{"compound": "Ir(111) with 0.25 ML of O in fcc hollows, (2×2)", "system": "band of the C-C stretch of CH bonded to two C and Pt (mixed with the bend of CH bonded to two C and Pt; the higher in wavenumber of 2 such; one mode per cell) at the reacting site after the step Pt(MeCp)Me3 → C9H15Pt* + H* (Pt(MeCp)Me3 dissociates at a C-H bond of the ring's methyl), A_cell = 1.0 nm²", "method": "r2SCAN+rVV10", "remark": "the product may have lower forms", "bond length averaged over the stretching bonds [Å]": 1.401, "Cartesian IFC between the bonded atoms in the bond direction [eV/Å²]": 31.5, "participation of the named motion in the band [%]": 55}
{"compound": "Co(EtCp)2 adsorbed on Si-terminated CoSi2(111) precovered with 8.1 H per nm²", "system": "lateral cell area: 1.49 nm²", "method": "r2SCAN+rVV10//rev-vdW-DF2", "remark": "the same calculation in rev-vdW-DF2 missed its lab check on clean surfaces; the layer has a lower arrangement that the search missed", "Ead (negative = bound) [eV]": -1.37}
{"compound": "near-interface V_O in a HfO2/SiO2/Si(001) heterostructure", "system": "0.3 Å into the Si from interface 1, the upper (001) face of Si against SiO2, total charge 0, reaction: Si-Si + H2O → Si-OH + H-Si", "method": "HISS", "remark": "one path at one site in one model; the molecule starts bonded to another atom; not checked against measurements", "relative energy of the initial state (zero: separated neutral site and H2O gas molecule) [eV]": -1.57}
{"compound": "hydroxylated α-Al2O3(0001), with 15.3 bridging OH per nm²", "system": "C atom (in a molecule with no bond to the surface; bonded to H, 2 C and Ru; one of 4 alike) of intact adsorbed tricarbonyl(1,3-cyclohexadiene)ruthenium, coverage 0.73 per nm²", "method": "HSE06 ΔSCF on r2SCAN+rVV10 geometries", "remark": "not checked against measurements", "core-level C 1s binding-energy shift (relative to C bonded to H, 2 C and Ru in gaseous Ru(chd)(CO)3, a mean over 4 such atoms) [eV]": -1.28}
{"compound": "a-In–Ga–Zn–O with cation ratio In:Ga:Zn = 2:3:1", "system": "O atom (bonded to 1 In and 2 Ga at 1.80 to 2.10 Å), undefected host, quenched structure no. 6", "method": "r2SCAN with semicore states", "remark": "such values missed their lab check; a learned potential made the glass", "electric quadrupole coupling constant C_Q of the O-17 nucleus [MHz]": 4.70}
{"compound": "tetragonal dititanium nitride", "space_group": "P4_2/mnm, No. 136", "system": "V_N–He complex, nearest neighbors of He: 4 Ti", "method": "r2SCAN", "closest He-Ti contact [Å]": 1.91, "He distance to the closest unrelaxed Ti site (occupied sites only) [Å]": 1.74, "separation between the helium atom and the closest vacant nitrogen lattice site [Å]": 1.8}
{"compound": "atomic H adsorbed on Si-terminated TaSi2(10-12) precovered with 7.9 Br per nm²", "system": "1.53 nm² cell", "method": "rev-vdW-DF2", "remark": "this method missed its lab check on clean surfaces; the surface itself rearranges; the layer has a lower arrangement that the search missed; may include a further rebuilding of the surface", "formation energy with H2(g) as the reference state [eV]": -0.23, "adsorption energy relative to that on the clean surface (positive = destabilized) [eV]": 0.13}
{"compound": "bare InP(111)A-(2×2)", "system": "reaction GaCl3(g) → GaCl2* + Cl* (dissociative adsorption; GaCl2 goes to the P atom and Cl to the In atom) at two bonded surface atoms (bare In and bare P), lateral cell area of 1.80 nm²", "method": "ωB97M-V//r2SCAN+rVV10", "remark": "r2SCAN+rVV10 missed its lab check on barriers; other bonds change too", "reverse reaction barrier [eV]": 0.79}
{"compound": "V_O–2F complex near the a-HfO2/monolayer WS2 interface", "system": "in the amorphous HfO2, 1.1 Å away from interface 1", "method": "HISS", "remark": "one site in one model; the defect moves or rebonds away from this site; a lower structure may be missing; not checked against measurements", "binding energy (positive if bound) relative to 2 free F atoms (Fermi level at the VBM of monolayer WS2) [eV]": 6.24, "binding energy (positive if bound) relative to 2 free F atoms (Fermi level at mid-gap of monolayer WS2) [eV]": 8.39, "binding energy (positive if bound) relative to 2 free F atoms (Fermi level at the CBM of monolayer WS2) [eV]": 10.55}
{"compound": "(CH3)2NNH2(ads) on Ru(0001) at a preadsorbed p-cymene coverage of 0.6 nm⁻²", "system": "1.59 nm² cell, cymene: p-cymene", "method": "rev-vdW-DF2", "remark": "this method missed its lab check on clean surfaces; the clean surface's cell may differ in width", "adsorption energy relative to that on the clean surface (positive = destabilized) [eV]": 0.28}
{"compound": "monoclinic (P21/c) HfO2 with Pr on 18.8% of the cation sites and compensating vacancies on 4.69% of the O sites", "system": "stress-free, one quasi-random Hf26Pr6O61 cell", "method": "r2SCAN+rVV10", "direction-averaged clamped-strain static permittivity": 18.6, "lowest principal static dielectric constant at constant strain": 16.4, "middle principal static relative permittivity at fixed strain": 18.7, "highest principal static k value at fixed strain": 20.7}
{"compound": "bare rutile SnO2(110)", "system": "ordered monolayer of the amine C18H39N (R-NH2 → RNH2*, R = octadecyl)", "method": "rev-vdW-DF2", "remark": "this kind of calculation missed its lab check; sensitive to the slab's thickness; at one density or more, not every molecule is bonded to the surface", "SAM packing density with the lowest energy per adsorbate (2.33 vs 3.11 vs 4.66) [molecules/nm²]": 2.33}